{"formula": "rhombohedral CrCl3·6H2O", "sg": "R-3c", "xc": "r2SCAN+U+rVV10", "site moments (Cr) [μB]": 2.43}
{"formula": "monoclinic Zr2Ni6Cu", "sg": "C2/m", "xc": "r2SCAN", "field gradient Vzz (Zr) [×10²¹ V/m²]": 4.30, "field gradient's asymmetry (Zr)": 0.12, "quadrupole coupling size (Zr) [MHz]": 18.3, "highest NQR line (Zr) [MHz]": 5.47, "field gradient Vzz (Cu) [×10²¹ V/m²]": -4.23, "field gradient's asymmetry (Cu)": 0.96}
{"formula": "rhombohedral Mg3Pd4Sb", "sg": "R-3m", "xc": "r2SCAN", "energy of formation [eV per atom]": -0.7}
{"formula": "monoclinic Sr3PdCu", "sg": "P21/m", "xc": "r2SCAN", "mean Bader charge (Sr) [e]": 1.12, "mean Bader charge (Pd) [e]": -1.91, "mean Bader charge (Cu) [e]": -1.45}
{"formula": "monoclinic Hf2Nb4In3C3", "sg": "C2/c", "xc": "r2SCAN", "states at the Fermi level [per eV per atom]": 0.32}
{"formula": "monoclinic TaCrSi4", "sg": "C2/m", "xc": "r2SCAN", "states at Fermi level with spin-orbit coupling [per eV per atom]": 0.31, "cohesive energy with spin-orbit coupling [eV/atom]": 5.19}
{"formula": "VPd6Au", "sg": "P4/mmm", "xc": "r2SCAN", "volume [Å³ per atom]": 15}
{"formula": "monoclinic PuCCl", "sg": "C2/m", "xc": "r2SCAN+rVV10", "sizes of spin moments (with spin-orbit coupling, Pu) [μB]": 3.98}